Calculated properties

Compound; Space group; Case; Method; Remark; Result; lab value
NbMoAl6; P4/mmm; at 16 GPa; DFT-PBEsol; -; DOS near EF (about ±0.2 eV) 0.433 states/eV per atom; -
CdHgS₂; P4̄m2; -; PET-OMat-S (machine-learned potential); -; mean atomic volume 26.6 Å³/atom; -
TiTa₂Nb₂N₅; C2/m; +0.5% biaxial strain in the (001) plane; SevenNet-l3i5 (machine-learned potential); -; mean atomic volume 10.7 Å³/atom; -
cubic perovskite LaAlO₃; -; +0.8% uniaxial strain along [111]; GW (G₀W₀@PBE); -; calculated smallest valence-to-conduction band gap at the same k-point 4.922 eV; unstrained LaAlO3 (perovskite, R-3c): band gap = 5.6 eV
ZrSeTe; P6̄m2; -1% uniaxial strain along [11-20]; DFT (LDA); -; calculated bandgap energy 0.00 eV; -
antifluorite K2O; Fm-3m; +0.8% uniaxial strain along [111]; PET-OMAD-S (machine-learned potential); -; lowest q = 0 optical phonon frequency ν_opt (minus sign if imaginary) 153.0 cm^-1; -
Ti₂P₄Se; P6̄m2; -; PET-MAD-S 1.6 (machine-learned potential); -; mean atomic volume 22.8 Å³/atom; -
rock-salt LaP; Fm3̄m; -; DFT-PBEsol; doubtful; DOS near EF (about ±0.2 eV) 0.117 states/eV per atom; -
ZnHgSSe; R3m; -2% uniaxial strain along [11-20]; DFT-PBEsol; doubtful: the gap is so narrow that the bands may be crossed or inverted; calculated smallest valence-to-conduction band gap at the same k-point 0.123 eV; -
Fe₃PtNi; P4mm; +2.4% uniaxial strain along [001], other dimensions held; PET-OMat-S (machine-learned potential); -; "elastic strain energy 4.707 meV per atom; uniaxial stress σ (positive in tension) 4.860 GPa"; -
TiMoCo₄; F4̄3m; +0.5% uniaxial strain along [111]; DFT (LDA); -; calculated bandgap energy 0.00 eV; -
LiIn₂; P3̄m1; -; WC; doubtful; DOS near EF (about ±0.2 eV) 0.292 states/eV per atom; -